| crystal | symmetry | system | functional | density of states within about 0.2 eV of the Fermi level [states/eV per atom] | shear modulus (Hill average) [GPa] | Young's modulus (Hill average) [GPa] | elastic constant C11 [GPa] | elastic constant C12 [GPa] | elastic constant C13 [GPa] |
|---|---|---|---|---|---|---|---|---|---|
| Ti2CoPtSi2 | R3m | on the lattice of Ti2CoNiSi2 | r²SCAN | 0.487 | 54.87 | 152.4 | 298.4 | 190.3 | 192.0 |